When an F atom (in C5HF6O2; bonded to C; one of 6 alike) of reacted hexafluoroacetylacetone (enol) (split into C5HF6O2 (on Sn) and H (on O)) on bare (110) surface of rutile SnO2 (surface coverage 0.78 nm⁻²) is calculated with r2SCAN ΔSCF on r2SCAN+rVV10 geometries (remark: not checked against measurements; other products may be lower), the core-level F 1s binding-energy shift relative to F bonded to C in gaseous Hhfac, a mean over 6 such atoms is -0.75 eV, the initial-state part of the F 1s shift (relative to F bonded to C in gaseous Hhfac, a mean over 6 such atoms) is 0.29 eV and the final-state (screening) part of the F 1s shift (relative to F bonded to C in gaseous Hhfac, a mean over 6 such atoms) is -1.04 eV.

We ran PBEsol ΔSCF on r2SCAN+rVV10 geometries on an F atom (bonded to C; F-C 1.31 Å) of intact adsorbed octafluorocyclobutane on bare β-Si3N4(0001) (coverage 0.67 per nm²) (remark: not checked against measurements; the surface is metastable, as it has a lower form; at best metastable, as a reacted form is lower) and found that its EB(F 1s) − EB(F 1s, F bonded to C in C4F8 gas) is -0.06 eV.

We ran r2SCAN ΔSCF on r2SCAN+rVV10 geometries on an F atom (in F3Si; bonded to Si, and to Ti of the surface) of reacted SiF4 (split into F3Si (on O and Ti) and F (on Ti)) on clean anatase-TiO2(101) slab (surface coverage 0.86 nm⁻²) (remark: not checked against measurements; other products may be lower) and found that its EB(F 1s) − EB(F 1s, F bonded to Si in SiF4 gas) is -1.80 eV, its F 1s CLS in the initial-state approximation, relative to F bonded to Si in isolated SiF4 molecules is 0.14 eV and its final-state contribution to the F 1s core-level shift relative to F bonded to Si in gas-phase SiF4 is -1.94 eV.

We ran PBEsol ΔSCF on r2SCAN geometries on a F–F defect pair (F_O–F_O) in wurtzite BeO [P6_3mc, hexagonal] (charge -2, atom: F with 2 Be at 1.53 to 1.67 Å, part of the defect) (remark: such values missed their lab check, which had only other elements) and found that its F 1s XPS chemical shift vs. F on the O site (q = +1) is -3.96 eV.